Simulation summary

Compound, Symmetry, Case, Method, Remark, Result
AlSc, "Pm-3m, cubic", "sulfur trapped by the aluminum vacancy, S next to 1 Al and 4 Sc, including the vacancy's formation, S taken from S2 gas, removed Al referred to the pure element", r²SCAN, not checked against measurements, energy of solution ΔE_sol (ZPE not included) -1.08 eV; solution energy E_sol including zero-point energy -1.05 eV
a 2-atom Co cluster on bare GaN(10-10), -, "lowest form found, unreacted with the surface", PBEsol, the same calculation in r2SCAN+rVV10 missed its lab check; the intact adatom is only metastable, binding energy per atom relative to isolated adatoms (positive = bound) 0.70 eV; E_detach (one atom to an isolated adatom) 1.39 eV